crystal	symmetry	case	theory	result
Y5Co2O12(010) slab	P1	2 Y termination above 4 O	r2SCAN+U	displacement of surface yttrium atoms away from the middle of the slab -0.26 angstrom
MoCoP	Pnma	(001) surface, ending in Mo over P	r2SCAN meta-GGA	displacement of surface molybdenum atoms away from the middle of the slab -0.17 angstrom
RuSbTe	P21	(100) surface, ending in SbTe over 2 Ru	r2SCAN meta-GGA	displacement of surface tellurium atoms away from the middle of the slab -0.01 angstrom; displacement of surface antimony atoms away from the middle of the slab -0.20 angstrom
AgHg2AlS4(100) slab	I-42m	2 S termination above AgHg2Al	r2SCAN meta-GGA	displacement of surface sulfur atoms away from the middle of the slab 0.19 angstrom